Q: What does harmonic transition-state theory on RPBE//rev-vdW-DF2 give for *CH3O → *CH3 + *O on Ni2Al3(10-11) (Al-terminated)?
A: The log10 of the forward rate constant in s⁻¹ (200 °C) is -3.1, the log10 of the forward rate constant in s⁻¹ (300 °C) is -0.1, the log10 of the forward rate constant in s⁻¹ (400 °C) is 2.0 and the log10 of the backward rate constant in s⁻¹ (300 °C, per site at unit coverages) is -13.9.

Q: What does B3LYP-D4/C-PCM give for transition state 2 of the aqueous-phase SiH2(GeH3)-OH + HF reaction (Si–O scission, cluster model of SiGe) (3 further explicit waters, etchant at 1 mol/L, associative path; at this point: 2 H transfers)?
A: The Si-O distance (bond to the leaving group) is 1.818 Å and the magnitude of the imaginary frequency is 393 cm-1.